Task: estimate the r2SCAN+rVV10 result for the 121Sb Mössbauer spectrum of CuGa6Sb7Te8Cl24 (space group P-1).
Answer: mean isomer shift against InSb -5.92 mm/s